crystal & symmetry & case & functional & remark & result \\
\hline
SnHg2S2Te & I4/mmm & at 4.5 GPa & r2SCAN & - & lattice constant a 4.147 Å; lattice constant c 16.29 Å; density 8.434 g/cm³; mean distance to the nearest neighbour 2.640 Å; shortest distance from Sn to its first shell of neighbours 2.712 Å; longest distance from Sn to its first shell of neighbours 2.933 Å \\
Rb2CoF4 & I4/mmm & no spin & LDA & - & density of states within about 0.4 eV of the Fermi level 0.790 states/eV per atom \\
vanadium osmium silicide (V5OsSi2) & P-4m2 & - & PBEsol & - & elastic constant C33 504.8 GPa; elastic constant C44 129.9 GPa; Poisson's ratio (Hill average) 0.249; longitudinal speed of sound in a polycrystal 7.238 km/s; transverse speed of sound in a polycrystal 4.182 km/s; elastic Debye temperature 594.6 K \\
tin lead telluride (Sn3PbTe4) & Pm-3m & - & SCAN & - & computed band gap 0.00 eV \\
scandium selenide (Sc8Se3) & R-3m & - & rev-vdW-DF2 & - & formation energy -0.80 eV per atom \\
MgLa2 intermetallic & I4/mmm & - & HSE06 & - & computed band gap 0.00 eV \\
strontium hafnium tin oxide (Sr3HfSnO7) & I4mm & - & MACE-MPA-0 (machine-learned potential) & - & shear modulus (Hill average) 74.30 GPa; Young's modulus (Hill average) 187.3 GPa; elastic constant C11 255.3 GPa; elastic constant C12 55.08 GPa; elastic constant C13 76.30 GPa; elastic constant C33 248.0 GPa \\
VHf2S2Se4 & P-3m1 & +0.8% uniaxial strain along [0001] & PBEsol & - & magnetic moment 0.12 μB per atom \\
Fe2Pt5Zn intermetallic & I4/mmm & spins alternating (100) planes & PBEsol & - & density of states within about 0.4 eV of the Fermi level 0.873 states/eV per atom; largest spin moment on one atom 2.918 μB; energy relative to the ferromagnetic start 68.47 meV per Fe atom \\
potassium palladium mercury chloride (K2PdHg2Cl8) & C2/m & - & r2SCAN & doubtful & electron effective mass 1.76 electron masses \\
NbRh2Co intermetallic & Ama2 & - & AM05 & - & density of states within about 0.2 eV of the Fermi level 0.778 states/eV per atom \\
In2Ga2B2AsSb5 & Pmm2 & - & r2SCAN & - & longest distance from Ga to its first shell of neighbours 2.636 Å \\